Formula, Symmetry, Theory, Remark, Result
Zn4Cu2Pd, "I4/mmm, No. 139", r²SCAN, elastically unstable, D_calc 8.19 g cm⁻³
PtRhHfMg, "F-43m, No. 216", r²SCAN, elastically unstable, D_calc 12.7 g cm⁻³
CeBaI2Br2, "C2/c, No. 15", r2SCAN+U, -, D_calc 4.98 g cm⁻³
Ag2MgSe2O6, "C2/m, No. 12", r²SCAN, elastically unstable, D_calc 5.73 g cm⁻³
Ag7CaF12, "Immm, No. 71", r²SCAN, -, D_calc 5.57 g cm⁻³
SnMg3Te4, "I-42m, No. 121", r2SCAN+rVV10, elastically unstable, D_calc 4.04 g cm⁻³
Au6Mg5Y, "P2/m, No. 10", r²SCAN, -, D_calc 10.3 g cm⁻³
Bi4In3Mg2, "C2/m, No. 12", r2SCAN+rVV10, elastically unstable, D_calc 7.89 g cm⁻³
FeBiO, "P2/c, No. 13", r2SCAN+rVV10, -, D_calc 8.45 g cm⁻³
Ag2WO2F4, Pbcn, r²SCAN, -, D_calc 6.15 g cm⁻³
Sn2Ge4Te7, "R-3m, No. 166", r2SCAN+rVV10, -, D_calc 6.31 g cm⁻³; modulus of hydrostatic compression 33.3 GPa; longitudinal sound velocity 2.91 km/s; shear sound velocity 1.46 km/s; vm 1.63 km/s; Debye temperature θD 159 K
TiBaTe3, "P6_3/mmc, No. 194", r2SCAN+rVV10, elastically unstable, D_calc 5.93 g cm⁻³
Fe3Sb4O6F6, "R3m, No. 160", r2SCAN+U, -, D_calc 5.04 g cm⁻³
WTa2Se2S4, "P3m1, No. 156", r2SCAN+rVV10, -, D_calc 7.47 g cm⁻³
GaNiMnTi, "F-43m, No. 216", r²SCAN, -, D_calc 7.23 g cm⁻³
Rb2TeO3, C2/m, r²SCAN, -, D_calc 4.10 g cm⁻³